Calculated properties

| formula | symmetry | system | method | strain energy per atom [meV/atom] | longitudinal stress in uniaxial tension (+) or compression (−) [GPa] |
|---|---|---|---|---|---|
| strontium metasilicate | Pm-3m, no. 221 | +3% uniaxial strain along [110], other dimensions held | r2SCAN+rVV10 | 12.67 | 13.69 |